Calculated properties

1. Ag3Ta2 (I4/mmm, #139): MACE-MPA-0 (machine-learned potential) ΔHf 0.30 eV atom⁻¹
2. double perovskite strontium aluminum niobate, +2.4% uniaxial strain along [111]: r2SCAN atomic volume 12.0 Å^3/atom
3. Ce4IrS2Se (P2/m, #10), on the lattice of La4IrSeS2: PBEsol+SOC magnetic moment 0.39 μB per atom
4. KTlI2 (R-3m), at 6 GPa: HSE06 ΔV/V -22.84 %
5. CdGe2O2Cl2 (C2/m): rev-vdW-DF2 theoretical bandgap 2.32 eV
6. CaMgRb2Sb2 (P-4m2, #115), -1% uniaxial strain along [001]: vdW-DF3-opt2 theoretical bandgap 1.09 eV
7. AgAuRh8 (P2/m, #10): PET-OMat-S (machine-learned potential) lowest Γ-point phonon frequency excluding acoustic modes (imaginary reported as negative) 59.16 cm-1
8. NaSbO3 (sodium antimonate) (Cmcm, #63): r2SCAN a-axis lattice constant 7.632 Å, lattice parameter b 7.718 Å, unit-cell parameter c 7.744 Å, calculated density 5.614 g/cm³, ⟨dNN⟩ 2.053 Å, shortest bond length from Sb to its first coordination sphere 1.975 Å [observed: NaSbO3 (R-3): density 4.8 g/cm³ (powder, commercial grade, about 95% pure)]
9. Pb2ScNbO6 (lead scandium niobate) (C2/m, #12): r2SCAN electron effective mass 0.80 m_0
10. CaRh3Sn2 (P6/mmm, #191), on the lattice of CaRh3Ge2: PBEsol (remark: doubtful) density of electronic states g(E) within roughly 0.2 eV on either side of the Fermi level 0.259 states/eV per atom
11. Cu2HgSnS2Se2 (P1), at 4 GPa: BEEF-vdW reflectance R at λ = 589 nm 31.15 %, optical constant n at 589 nm 3.138, imaginary refractive index (589 nm) 1.052, optical constant n at 193 nm 2.031, imaginary refractive index (193 nm) 1.760
12. HfSe10Sn4 (P-3m1, #164): r²SCAN+D3(BJ) atomic volume 26.1 Å^3/atom
13. BiCeCu2O2Se2 (P4mm, #99): HSE06 (remark: doubtful: it includes the strain energy of another functional's geometry) ΔHf -1.49 eV atom⁻¹
14. Si7C (Pm): r2SCAN shortest bond length from C to its first coordination sphere 1.944 Å, longest C bond length in the first coordination shell 2.096 Å
15. Co4NbTi (P4122, #91): optPBE-vdW (remark: doubtful: it includes the strain energy of another functional's geometry) energy relative to the ordered F-43m structure 3.471 meV per atom
16. CGaZr2 MAX phase: PET-MAD-S 1.6 (machine-learned potential) bulk modulus 123 GPa